Simulation summary

Calculations on monoclinic Ce2P6Sr3U in C2/m, #12 with r²SCAN+rVV10 yield a Ce-projected spin moment magnitude from a calculation with spin-orbit coupling of 0.58 μB and a U-projected spin moment magnitude from a calculation with spin-orbit coupling of 1.31 μB.
With DFT (r2SCAN), we obtain for trigonal O6PdSb2 in P-31m, #162 a Pd-projected spin moment magnitude from a calculation with spin-orbit coupling of 1.36 μB.
Calculations on orthorhombic AgBrCl3Tl2 in Amm2, #38 with r²SCAN+rVV10 yield an Ag-projected spin moment magnitude from a calculation with spin-orbit coupling of 0.32 μB.
Calculations on triclinic Ag2F6Hg in P-1, #2 with r²SCAN+rVV10 yield an Ag-projected spin moment magnitude from a calculation with spin-orbit coupling of 0.46 μB.
Calculations on monoclinic Ag2F8Sn in C2/m, #12 with DFT (r2SCAN) yield an Ag-projected spin moment magnitude from a calculation with spin-orbit coupling of 0.54 μB.
Calculations on tetragonal AlMn2Pt9 in P4/mmm, #123 with DFT (r2SCAN) yield a Mn-projected spin moment magnitude from a calculation with spin-orbit coupling of 4.05 μB and a net spin moment μ_S from a spin-orbit calculation of 8.93 μB per formula unit.
With r²SCAN+U+rVV10, we obtain for LiTl3Co2Cl8 in P-3m1 a Co-projected spin moment magnitude from a calculation with spin-orbit coupling of 2.56 μB.
With r²SCAN+rVV10, we obtain for monoclinic Cs2KSe4U in P2/m, #10 a U-projected spin moment magnitude from a calculation with spin-orbit coupling of 1.20 μB.
Calculations on tetragonal Cl12Cs4FeSb in P4/mmm, #123 with r²SCAN+U+rVV10 yield a Fe-projected spin moment magnitude from a calculation with spin-orbit coupling of 4.08 μB.
With DFT (r2SCAN), we obtain for MnAu6Zn5 in P2/m a Mn-projected spin moment magnitude from a calculation with spin-orbit coupling of 4.18 μB.
Calculations on monoclinic FeGe3Hf3 in C2/m, #12 with DFT (r2SCAN) yield a Fe-projected spin moment magnitude from a calculation with spin-orbit coupling of 2.07 μB.
With r²SCAN+U, we obtain for monoclinic FeHfO6Sr2 in C2/m, #12 a Fe-projected spin moment magnitude from a calculation with spin-orbit coupling of 3.47 μB.
Calculations on trigonal Cl6ScTlV in P-31c, #163 with r²SCAN+U+rVV10 yield a V-projected spin moment magnitude from a calculation with spin-orbit coupling of 2.48 μB.
With DFT (r2SCAN), we obtain for tetragonal Al5Fe2Ta in I4/mmm, #139 a Fe-projected spin moment magnitude from a calculation with spin-orbit coupling of 2.13 μB.
Calculations on monoclinic AtCs2NiO6 in C2/m, #12 with r²SCAN+U yield a Ni-projected spin moment magnitude from a calculation with spin-orbit coupling of 0.96 μB.
Calculations on trigonal CrIrO6Y in P-31c, #163 with r²SCAN+U yield a Cr-projected spin moment magnitude from a calculation with spin-orbit coupling of 2.23 μB, an Ir-projected spin moment magnitude from a calculation with spin-orbit coupling of 0.95 μB and an O-projected spin moment magnitude from a calculation with spin-orbit coupling of 0.16 μB.
Calculations on trigonal Cs3F9K2Pu in P-3m1, #164 with r²SCAN+U yield a Pu-projected spin moment magnitude from a calculation with spin-orbit coupling of 3.34 μB and a net spin moment μ_S from a spin-orbit calculation of 3.84 μB per formula unit.
With r²SCAN+U, we obtain for monoclinic Ge2O7PuYb in C2, #5 an Yb-projected spin moment magnitude from a calculation with spin-orbit coupling of 0.62 μB, a Pu-projected spin moment magnitude from a calculation with spin-orbit coupling of 4.03 μB and a net spin moment μ_S from a spin-orbit calculation of 3.95 μB per formula unit.
With r²SCAN+rVV10, we obtain for Cu2UBr6 in C2/c a U-projected spin moment magnitude from a calculation with spin-orbit coupling of 1.87 μB.
Calculations on trigonal Fr2H6LiMn in P-3m1, #164 with DFT (r2SCAN) yield a Mn-projected spin moment magnitude from a calculation with spin-orbit coupling of 1.59 μB.
With DFT (r2SCAN), we obtain for tetragonal CaIr2V2 in I4/mmm, #139 a V-projected spin moment magnitude from a calculation with spin-orbit coupling of 0.87 μB.
Calculations on Ac6OsO12 in R-3 with DFT (r2SCAN) yield an Os-projected spin moment magnitude from a calculation with spin-orbit coupling of 0.86 μB and a net spin moment μ_S from a spin-orbit calculation of 1.90 μB per formula unit.
Calculations on FePt3 in Pmmn with DFT (r2SCAN) yield a Fe-projected spin moment magnitude from a calculation with spin-orbit coupling of 3.48 μB, a Pt-projected spin moment magnitude from a calculation with spin-orbit coupling of 0.37 μB and a net spin moment μ_S from a spin-orbit calculation of 4.43 μB per formula unit.
Calculations on tetragonal Cl4Tl2V in I4/mmm, #139 with r²SCAN+U+rVV10 yield a V-projected spin moment magnitude from a calculation with spin-orbit coupling of 2.45 μB.
Calculations on monoclinic CrIr2Rh6 in C2/m, #12 with DFT (r2SCAN) yield a Cr-projected spin moment magnitude from a calculation with spin-orbit coupling of 2.32 μB.
Calculations on rhombohedral Cl6CsRe in R-3, #148 with r²SCAN+rVV10 yield a Re-projected spin moment magnitude from a calculation with spin-orbit coupling of 1.20 μB and a net spin moment μ_S from a spin-orbit calculation of 1.94 μB per formula unit.
With DFT (r2SCAN), we obtain for orthorhombic Si6V2W in C222, #21 a V-projected spin moment magnitude from a calculation with spin-orbit coupling of 0.22 μB.
With DFT (r2SCAN), we obtain for tetragonal Fe2TaTi in P4/mmm, #123 a Ti-projected spin moment magnitude from a calculation with spin-orbit coupling of 0.67 μB, a Ta-projected spin moment magnitude from a calculation with spin-orbit coupling of 0.37 μB, a Fe-projected spin moment magnitude from a calculation with spin-orbit coupling of 1.42 μB and a net spin moment μ_S from a spin-orbit calculation of 1.07 μB per formula unit.
Calculations on orthorhombic Fe2SbY6 in Immm, #71 with DFT (r2SCAN) yield an Y-projected spin moment magnitude from a calculation with spin-orbit coupling of 0.19 μB and a net spin moment μ_S from a spin-orbit calculation of 1.80 μB per formula unit.
Calculations on cubic O6Ra2TaYb in Fm-3m, #225 with DFT (r2SCAN) yield an Yb-projected spin moment magnitude from a calculation with spin-orbit coupling of 0.86 μB and a net spin moment μ_S from a spin-orbit calculation of 0.91 μB per formula unit.
Calculations on monoclinic Fe2TaTe3 in P21/m, #11 with r²SCAN+rVV10 yield a Ta-projected spin moment magnitude from a calculation with spin-orbit coupling of 0.39 μB and a net spin moment μ_S from a spin-orbit calculation of 4.75 μB per formula unit.
Calculations on trigonal As2CsNpO8 in P-3, #147 with r²SCAN+U yield a Np-projected spin moment magnitude from a calculation with spin-orbit coupling of 1.74 μB and a net spin moment μ_S from a spin-orbit calculation of 1.90 μB per formula unit.